DFT results

Formula	Symmetry	Functional	Result
SrMg4Cu2	P42/mnm	r2SCAN	Sr 4d partial density of states at the Fermi level per eV per Sr atom 0.86; Cu 3d partial density of states at the Fermi level per eV per Cu atom 0.056
trigonal CaPuTe<sub>2</sub>	P-3m1, no. 164	r2SCAN+rVV10	Ca 3d partial density of states at the Fermi level per eV per Ca atom 0.042; Pu 6d partial density of states at the Fermi level per eV per Pu atom 0.28; Pu 5f partial density of states at the Fermi level per eV per Pu atom 0.86; Te 5s partial density of states at the Fermi level per eV per Te atom 0.001; Te 5p partial density of states at the Fermi level per eV per Te atom 0.036
tetragonal Ba<sub>2</sub>SrGaO	P4/mmm, no. 123	r2SCAN+rVV10	Ba 5d partial density of states at the Fermi level per eV per Ba atom 0.31; Sr 4d partial density of states at the Fermi level per eV per Sr atom 0.22; Ga 4s partial density of states at the Fermi level per eV per Ga atom 0.009; Ga 4p partial density of states at the Fermi level per eV per Ga atom 0.69; O 2p partial density of states at the Fermi level per eV per O atom 0.003
Cu	Im-3m	r2SCAN	Cu 3d partial density of states at the Fermi level per eV per Cu atom 0.099
Eu2Rh5B4	Fmmm	r2SCAN	Eu 5d partial density of states at the Fermi level per eV per Eu atom 0.14; Eu 4f partial density of states at the Fermi level per eV per Eu atom 1.50; Rh 4d partial density of states at the Fermi level per eV per Rh atom 0.21; B 2p partial density of states at the Fermi level per eV per B atom 0.13
orthorhombic Au<sub>7</sub>Sb<sub>3</sub>	Immm, no. 71	r2SCAN	Au 5d partial density of states at the Fermi level per eV per Au atom 0.12; Sb 5s partial density of states at the Fermi level per eV per Sb atom 0.041; Sb 5p partial density of states at the Fermi level per eV per Sb atom 0.59
La6Ge2SbSe3	C2/m	r2SCAN+rVV10	La 5d partial density of states at the Fermi level per eV per La atom 0.32; La 4f partial density of states at the Fermi level per eV per La atom 0.043; Ge 4s partial density of states at the Fermi level per eV per Ge atom 0.001; Ge 4p partial density of states at the Fermi level per eV per Ge atom 0.11; Sb 5s partial density of states at the Fermi level per eV per Sb atom 0.001; Sb 5p partial density of states at the Fermi level per eV per Sb atom 0.064
trigonal Mo<sub>3</sub>Mn<sub>8</sub>Ir	P3m1, no. 156	r2SCAN	Mo 4d partial density of states at the Fermi level per eV per Mo atom 0.96; Mn 3d partial density of states at the Fermi level per eV per Mn atom 0.69; Ir 5d partial density of states at the Fermi level per eV per Ir atom 0.61
Ta10W	C2/m	r2SCAN	Ta 5d partial density of states at the Fermi level per eV per Ta atom 0.96; W 5d partial density of states at the Fermi level per eV per W atom 0.65
hexagonal Y<sub>7</sub>Ni<sub>5</sub>In<sub>6</sub>Ge<sub>3</sub>	P-6, no. 174	r2SCAN	Y 4d partial density of states at the Fermi level per eV per Y atom 0.44; Ni 3d partial density of states at the Fermi level per eV per Ni atom 0.27; In 5s partial density of states at the Fermi level per eV per In atom 0.017; In 5p partial density of states at the Fermi level per eV per In atom 0.27; Ge 4s partial density of states at the Fermi level per eV per Ge atom 0.010; Ge 4p partial density of states at the Fermi level per eV per Ge atom 0.19
tetragonal Ta<sub>3</sub>Ru<sub>4</sub>Ga	P4/mmm, no. 123	r2SCAN	Ta 5d partial density of states at the Fermi level per eV per Ta atom 0.85; Ru 4d partial density of states at the Fermi level per eV per Ru atom 0.75; Ga 4s partial density of states at the Fermi level per eV per Ga atom 0.054; Ga 4p partial density of states at the Fermi level per eV per Ga atom 0.15
La2TiIr4Si3	P-4m2	r2SCAN	La 5d partial density of states at the Fermi level per eV per La atom 0.57; La 4f partial density of states at the Fermi level per eV per La atom 0.085; Ti 3d partial density of states at the Fermi level per eV per Ti atom 0.99; Ir 5d partial density of states at the Fermi level per eV per Ir atom 0.25; Si 3p partial density of states at the Fermi level per eV per Si atom 0.30